{"compound": "RbPmTe2", "space_group": "R-3m", "method": "DFT-HSE06", "remark": "4f levels left out", "theoretical E_gap [eV]": 1.90}
{"compound": "CaZn3V4O12", "space_group": "P-1", "method": "r2SCAN+U", "opposite-spin valence band edge below the VBM [eV]": 1.22, "energy of the other spin channel's band edge above the conduction band minimum [eV]": 0.41}
{"compound": "Bi2AmO4Br", "space_group": "P4/mmm", "method": "DFT-r2SCAN", "avg. Bader charge (Bi) [e]": 1.86, "avg. Bader charge (Am) [e]": 2.13, "avg. Bader charge (O) [e]": -1.28, "avg. Bader charge (Br) [e]": -0.72}
{"compound": "BaYAg10", "space_group": "Pmmm", "method": "DFT-r2SCAN", "L* value": 88, "a* value": -2, "CIELAB yellow-blue coordinate b*": 15, "chroma C*": 15}
{"compound": "Ba2LaInSe4", "space_group": "P2/m", "method": "r2SCAN+rVV10", "avg. Bader charge (Ba) [e]": 1.43, "avg. Bader charge (La) [e]": 1.83, "avg. Bader charge (In) [e]": 0.57, "avg. Bader charge (Se) [e]": -1.32}
{"compound": "Mg2Ni3Ge", "space_group": "R-3m", "method": "DFT-r2SCAN", "K_0 [GPa]": 132}
{"compound": "LaVN3", "space_group": "P1", "method": "r2SCAN shifted to the HSE06 gap", "zero-frequency electronic refractive index": 2.85, "ion-clamped dielectric constant": 8.14, "refractive index at a wavelength of 589 nm": 3.34, "optical birefringence (λ → ∞)": 0.303, "Δn at 589 nm": 0.646, "direct optical absorption onset E_onset at 1 μm⁻¹ [eV]": 2.25}
{"compound": "γ-LiFeO2", "method": "DFT-HSE06", "maximum absolute site-projected moment within Fe spheres [Bohr magnetons]": 4.01, "maximum absolute site-projected moment within O spheres [Bohr magnetons]": 0.10, "experiment": "ordered moment = 4.5 μB (tetragonal, for Fe, 77 K)"}
{"compound": "Ca2Ag2In", "space_group": "C2/c", "method": "DFT-r2SCAN", "Im ε_inter at ħω = 0.5 eV": 69, "Im ε_inter at ħω = 0.75 eV": 54, "Im ε_inter at ħω = 1 eV": 40, "Im ε_inter at ħω = 1.25 eV": 29, "Im ε_inter at ħω = 1.5 eV": 22, "Im ε_inter at ħω = 2 eV": 11}
{"compound": "Hf2Zr3P2Te4", "space_group": "R-3m", "method": "r2SCAN+rVV10", "shear modulus G [GPa]": 36.5, "tensile modulus [GPa]": 91.7, "negative ratio of transverse to axial strain": 0.25, "ρ_calc [g/cc]": 7.79, "bulk modulus −V(∂P/∂V) [GPa]": 60.0, "universal anisotropy factor A_U": 0.63}
{"compound": "Pa2FePt3Si4", "space_group": "P-4m2", "method": "DFT-r2SCAN", "N(E_F) including spin-orbit coupling [per eV per atom]": 0.37}
{"compound": "NaNd4N2I7", "space_group": "Pna21", "method": "r2SCAN+rVV10 shifted to the HSE06 gap", "remark": "4f levels left out", "direct optical absorption onset E_onset at 1 μm⁻¹ [eV]": 3.91, "theoretical absorption edge offset above E_g [eV]": 0.32, "direct optical absorption onset E_onset at 10 μm⁻¹ [eV]": 4.14, "589 nm absorption coefficient due to k-conserving transitions [per μm]": 0.00, "theoretical maximum power conversion efficiency of a 0.5 μm thick solar cell from direct absorption [%]": 0.3}
{"compound": "Ti2Ni9Al", "space_group": "P4/mmm", "method": "DFT-r2SCAN", "magnitude of C_Q(Al) [MHz]": 0.143, "highest pure quadrupole resonance frequency of aluminum [MHz]": 0.043}
{"compound": "Sc4Ge2C", "space_group": "I4/mmm", "method": "DFT-HSE06", "theoretical E_gap [eV]": 0.00}
{"compound": "Y5Fe2Zn", "space_group": "I4/mcm", "method": "DFT-r2SCAN", "density of states at the Fermi energy [per eV per atom]": 0.76}
{"compound": "SrMg2Cu", "space_group": "Cmcm", "method": "DFT-r2SCAN", "L* value": 84, "a* value": -5, "CIELAB yellow-blue coordinate b*": -8, "chroma C*": 9}